Computed values

second transition state in the aqueous cleavage of the Si-C bond of Si(OH)3-CH2SiH3 (a cluster model of SiC or SiCO) by NH2O⁻, 3 further explicit waters, etchant at 1 mol/L, associative path; at this point: Si-C breaks and H transfer | B3LYP-D4/C-PCM | Si-C distance (bond to the leaving group) 2.768 Å | magnitude of the imaginary frequency 258 cm-1
transition state of the gas-phase reaction Ru(C2H5)Cp(CO)2 + cyclo[CH2SiH2CH2SiH2] → Ru(CH2SiH2CH2SiH2CH2CH3)Cp(CO)2, singlet path, step 2 of 2; second reactant: a molecular model of a carbosilane ring of two Si; surface modeled: a low-k organosilicate | ωB97X-D3(BJ) | Si-C distance (bond that the reaction forms) 1.95 Å | Si-C Mayer bond order (bond that the reaction forms) 0.93
first intermediate in the aqueous cleavage of the Si-C bond of Si(OH)3-CH2SiH3 (a cluster model of SiC or SiCO) by acid hydrolysis with H3O⁺, 3 further explicit waters, etchant at 1 mol/L, dissociative path; at this point: with the bond whole | B3LYP-D4/C-PCM | Si-C distance (bond to the leaving group) 2.174 Å
gaseous SiMeBr⁻, doublet, anion of: bromo(methyl)silicon | ωB97X-D3(BJ) | Si-C distance 1.942 Å | Si-Br distance 2.425 Å | Br-Si-C angle 94 degrees
gaseous SiMe(NMe2)2⁻, singlet, anion of: bis(dimethylamido)(methyl)silicon | ωB97X-D3(BJ) | Si-C distance (center to ligand) 1.946 Å | shortest Si-N distance (center to ligand) 1.805 Å | longest Si-N distance (center to ligand) 1.857 Å | smallest C-Si-N angle 97 degrees | largest C-Si-N angle 100 degrees | N-Si-N angle 98 degrees
the gas-phase ligand exchange SiCl(CH3)3 + Zn(C2H5)2 → Si(CH2CH3)(CH3)3 + Zn(C2H5)Cl | ωB97X-D3(BJ) | Si-C distance (new bond in the first product) 1.88 Å | Si-C Mayer bond order (new bond in the first product) 1.07 | Hirshfeld charge on the Si in the first product 0.38 e | Zn-Cl distance (new bond in the second product) 2.11 Å | Zn-Cl Mayer bond order (new bond in the second product) 1.02 | Hirshfeld charge on the Zn in the second product 0.50 e
transition state of the gas-phase reaction HfCpCl3 + cyclo[OSiH2OSiH2OSiH2] → Hf(OSiH2OSiH2OSiH2(cyclo[CHCHCHCHCH]))Cl3, singlet path; second reactant: a molecular model of a siloxane ring of three Si; surface modeled: silica | ωB97X-D3(BJ) | Si-C distance (forming bond) 2.25 Å | Si-C Mayer bond order (forming bond) 0.50
transition state of the gas-phase ligand metathesis of Zn(C2H5)2 with Si2H6 yielding ZnH(C2H5) and CH3CH2SiH2SiH3, singlet-state reaction | ωB97X-D3(BJ) | Si-C distance (forming bond) 2.29 Å | Si-C Mayer bond order (forming bond) 0.53
an intermediate of the gas-phase reaction Ru(C2H5)Cp(CO)2 + SiCl(OSiH3)3 → RuCpCl(CO)2 + Si(OSiH3)3(CH2CH3), singlet, whose only reacting bonds are the old Ru-C and the new Si-C; second reactant: a molecular model of a chloride; surface modeled: silica | ωB97X-D3(BJ) | Si-C distance (bond that the reaction forms) 1.89 Å | Si-C Mayer bond order (bond that the reaction forms) 0.99
the product complex of the gas-phase ligand exchange Al(C2H5)3 + Si2H6 → AlH(C2H5)2 + CH3CH2SiH2SiH3, singlet | ωB97X-D3(BJ) | Si-C distance (bond that the reaction forms) 1.87 Å | Si-C Mayer bond order (bond that the reaction forms) 1.10
gaseous Si(CH2Ph)(OMe)3, name: (benzyl)trimethoxysilane | ωB97X-D3(BJ) | Si-C distance (center to ligand) 1.863 Å | shortest Si-O distance (center to ligand) 1.635 Å | longest Si-O distance (center to ligand) 1.645 Å | smallest C-Si-O angle 107 degrees | largest C-Si-O angle 113 degrees | smallest O-Si-O angle 106 degrees
gaseous SiEtCl3⁻, doublet, anion of: trichloro(ethyl)silane | ωB97X-D3(BJ) | Si-C distance (center to ligand) 1.891 Å | shortest Si-Cl distance (center to ligand) 2.122 Å | longest Si-Cl distance (center to ligand) 2.285 Å | smallest C-Si-Cl angle 96 degrees | largest C-Si-Cl angle 104 degrees | smallest Cl-Si-Cl angle 99 degrees
the gas-phase ligand exchange Si(CH3)4 + AlCl3 → SiCl(CH3)3 + Al(CH3)Cl2 | ωB97X-D3(BJ) | Si-C distance (reacting bond in the first reactant) 1.88 Å | Si-C Mayer bond order (reacting bond in the first reactant) 1.12 | Hirshfeld charge on the Si in the first reactant 0.39 e | Al-Cl distance (reacting bond in the second reactant) 2.07 Å | Al-Cl Mayer bond order (reacting bond in the second reactant) 1.27 | Hirshfeld charge on the Al in the second reactant 0.54 e
first transition state in the aqueous cleavage of the Si-C bond of Si(OH)3-CH(SiH3)2 (a cluster model of SiC or SiCO) by F⁻, 3 further explicit waters, etchant at 1 mol/L, associative path; at this point: Si-F forms | B3LYP-D4/C-PCM | Si-C distance (bond to the leaving group) 1.872 Å | magnitude of the imaginary frequency 120 cm-1 | Si-F distance (forming bond) 2.133 Å | angle between the forming bond and the bond to the leaving group 85 degrees
gaseous Si(nPr)Cl2, name: dichloro(propyl)silicon | ωB97X-D3(BJ) | Si-C distance (center to ligand) 1.869 Å | Si-Cl distance (center to ligand) 2.058 Å | C-Si-Cl angle 109 degrees | Cl-Si-Cl angle 108 degrees
first transition state in the aqueous cleavage of the Si-C bond of SiF3-CH3 (a cluster model of a low-k organosilicate) by HF, 2 further explicit waters, etchant at 1 mol/L, associative path; at this point: Si-F forms and H transfer | B3LYP-D4/C-PCM | Si-C distance (bond to the leaving group) 1.835 Å | magnitude of the imaginary frequency 250 cm-1 | Si-F distance (forming bond) 2.215 Å | angle between the forming bond and the bond to the leaving group 82 degrees